Calculated properties

crystal  symmetry  method  heat of formation [eV/atom]
MgSn  P4/mmm  GGA-PBE  -0.12
Ca$_2$(OH)$_4$·3H$_2$O  C2, No. 5  r²SCAN  -1.54